Au₃NiLa₃ (space group Imm2) was studied in r2SCAN, where its n(La 5d) per atom summed over filled states equals 2.2, its occupied La 5d band center relative to the Fermi level equals -2.33 eV, its n(La 4f) per atom summed over filled states equals 0.2, its occupied La 4f band center relative to the Fermi level equals -2.15 eV, its n(Ni 3d) per atom summed over filled states equals 8.9 and its occupied Ni 3d band center relative to the Fermi level equals -1.58 eV.

Zr2Ni2Sn (space group Cmmm) was studied in r2SCAN, where its n(Zr 4d) per atom summed over filled states equals 3.1, its occupied Zr 4d band center relative to the Fermi level equals -2.35 eV, its n(Ni 3d) per atom summed over filled states equals 8.8, its occupied Ni 3d band center relative to the Fermi level equals -2.33 eV, its n(Sn 5s) per atom summed over filled states equals 1.4 and its occupied Sn 5s band center relative to the Fermi level equals -7.95 eV.

Within r2SCAN+rVV10, Eu₂AsI (space group R3̄m) is found to have a n(Eu 5d) per atom summed over filled states of 1.5, a n(Eu 4f) per atom summed over filled states of 6.9, an occupied Eu 4f band center relative to the Fermi level of -0.25 eV, a n(As 4s) per atom summed over filled states of 1.4, an occupied As 4s band center relative to the Fermi level of -10.23 eV and a n(As 4p) per atom summed over filled states of 3.9.

EuCe₂K₃O₆ (space group C2/m) was studied in r2SCAN+U, where its n(K 3p) per atom summed over filled states equals 5.9, its occupied K 3p band center relative to the Fermi level equals -14.94 eV, its n(Ce 5d) per atom summed over filled states equals 1.3, its occupied Ce 5d band center relative to the Fermi level equals -4.19 eV, its n(Ce 4f) per atom summed over filled states equals 1.1 and its occupied Ce 4f band center relative to the Fermi level equals -0.93 eV.